Computed values

isolated Ir adatom at an Ni-alloyed B-type step edge on Ir(111) (Ni in alternate edge sites); RPBE (remark: the adatom is metastable, as it's lower once it enters or rearranges the surface; the added element's arrangement is assumed); adsorption energy difference between the foot of the step and the terrace (step minus terrace, negative if the step is favored): -0.789 eV
single ruthenium adatom at the B-type step edge, with its triangular microfacet, on platinum (111); r²SCAN+rVV10 (remark: the slab's magnetism may be an artefact); adsorption energy difference between the foot of the step and the terrace (step minus terrace, negative if the step is favored): -1.024 eV
one adsorbed Cu atom at a close-packed step edge of Cu(100); DFT (PBEsol); adsorption energy difference between the foot of the step and the terrace (step minus terrace, negative if the step is favored): -0.446 eV
single Ni adatom at a close-packed step of Mo(110); DFT (PBEsol); adsorption energy difference between the foot of the step and the terrace (step minus terrace, negative if the step is favored): -0.542 eV
Ru monomer at a triangular-microfacet B step of Ru(0001) with every third edge atom replaced by Co; r²SCAN+rVV10 (remark: the program warned about an electronic state; functionals disagree on its spin; the added element's arrangement is assumed); adsorption energy difference between the foot of the step and the terrace (step minus terrace, negative if the step is favored): -0.569 eV
a single Cu adatom at an A step (with a square microfacet) of Rh(111); DFT (PBEsol); adsorption energy difference between the foot of the step and the terrace (step minus terrace, negative if the step is favored): -0.875 eV
single molybdenum adatom at the B-type step edge, with its triangular microfacet, on aluminum (111); r²SCAN+rVV10 (remark: the adatom is metastable, as it's lower once it enters or rearranges the surface; functionals disagree on its spin); adsorption energy difference between the foot of the step and the terrace (step minus terrace, negative if the step is favored): -1.450 eV
a single Ru adatom at an A step (with a square microfacet) of Ag(111); RPBE (remark: the adatom is metastable, as it's lower once it enters or rearranges the surface); adsorption energy difference between the foot of the step and the terrace (step minus terrace, negative if the step is favored): -0.709 eV
a single Ta adatom at an A step (with a square microfacet) of Co(0001); RPBE; adsorption energy difference between the foot of the step and the terrace (step minus terrace, negative if the step is favored): -0.833 eV